Simulation summary

Q: What does HSE06 on r2SCAN geometries give for an O atom (bonded to 1 In, 1 Ga and 2 Zn at 1.87 to 2.38 Å) in InGaZnO4 (amorphous, low density, 5.24 g/cm³) (undefected host, quenched structure no. 8) (remark: such values missed their lab check; a learned potential made the glass)?
A: The quadrupole coupling C_Q of ¹⁷O is -3.31 MHz.

Task: estimate the LAK on r2SCAN geometries result for an O atom (neighbours Ga at 1.87 Å (which has 4 O), Ga at 1.88 Å (4 O), Ga at 1.91 Å (3 O); 3.16 Å from the defect) at an O vacancy (charge 0; the missing O was bonded to 2 In and 1 Ga; nearest metals Ga at 1.5 Å, In at 1.7 Å, In at 2.7 Å, Ga at 3.1 Å and Ga at 3.2 Å) in In-Ga-O in the amorphous phase (In:Ga at. ratio 1:1) (remark: such values missed their lab check; a learned potential made the glass).
Answer: quadrupole coupling C_Q of ¹⁷O 4.68 MHz and field-gradient asymmetry η 0.66

Q: What does LAK on r2SCAN geometries give for an O atom (bonded to 2 In, 1 Ga and 1 Zn at 1.79 to 2.29 Å) in a-InGaZnO (In:Ga:Zn = 3:1:2) (undefected host, quenched structure no. 4) (remark: such values missed their lab check; a learned potential made the glass)?
A: The quadrupole coupling C_Q of ¹⁷O is -3.21 MHz.

Task: estimate the HSE06 on r2SCAN geometries result for an O atom (bonded to 4 In; 3.94 Å from the defect) at interstitial H (charge -1; as a hydroxyl; nearest metals In at 2.6 Å, In at 2.7 Å, In at 2.8 Å, In at 2.8 Å and Zn at 3.1 Å) in amorphous In-Ga-Zn oxide (In:Ga:Zn = 4:2:3) (remark: such values missed their lab check; a learned potential made the glass; it may ionize in a larger cell; metals trap two of the electrons, and in HSE06 such forms are almost never as stable as charge +1; includes a lasting rearrangement of the glass).
Answer: quadrupole coupling C_Q of ¹⁷O 2.83 MHz